{"formula": "Cr2SnTeO8", "sg": "Cmmm, #65", "case": "119Sn nuclear gamma resonance (NGR) spectrum", "xc": "r2SCAN meta-GGA", "δ_IS (Sn, rel. to CaSnO3 or SnO2) [mm/s]": 0.15, "quadrupole splitting ΔE_Q of Sn [mm/s]": -1.40, "EFG tensor eigenvalue V_zz for Sn [×10²¹ V/m²]": 14.7, "asymmetry parameter η of the Sn EFG tensor": 0.97}
{"formula": "YPd5Sn", "sg": "P4/mmm", "case": "119Sn Mössbauer spectrum", "xc": "r2SCAN meta-GGA", "δ_IS (Sn, rel. to CaSnO3 or SnO2) [mm/s]": 1.64, "quadrupole splitting ΔE_Q of Sn [mm/s]": 0.29, "EFG tensor eigenvalue V_zz for Sn [×10²¹ V/m²]": -3.50, "asymmetry parameter η of the Sn EFG tensor": 0.00}